DFT results

| Formula | Symmetry | Case | Method | Remark | Result |
|---|---|---|---|---|---|
| single-silanol-terminated (101) surface of α-cristobalite SiO₂ with a hydroxyl density of 4.9 nm⁻² | - | etch step (*O)SnF3 + HF(g) + H2O(g) → *OH + H2O(g) + SnF4(g) (HF breaking the last Sn-O back bond, with H2O as the proton's relay; once the site has reacted with 2 HF; Sn in place of the reacting Si atom; the site also has a dative bond to *OH), simulation cell of 1.63 nm² | HSE06-D3(BJ)//r2SCAN+rVV10 | r2SCAN+rVV10 missed its lab check on barriers; a barrierless path may exist; a better way to the gas may need less; a higher saddle may lie on the way; a lower adsorbed state, with the proton already passed, may exist; a proton is already shared or passed in the adsorbed state; other bonds change too; the saddle covers only a later part of the step | maximum energy increase from any state to any later state along the reaction path, counting desorption 2.70 eV |
| monoclinic hafnia | P2₁/c, no. 14 | C-on-O substitution, O site surrounded by 4 Hf atoms averaging 2.20 Å away, m_tot(q = +1) = 1 μB, m_tot(q = 0) = 0 μB, q = +1 not in its ground-state configuration | HISS | one charge is never the lowest (negative U); this method missed its lab check | (+1/0) thermodynamic transition level above the valence band edge 3.47 eV; (+1/0) thermodynamic transition level below the conduction band edge 3.10 eV |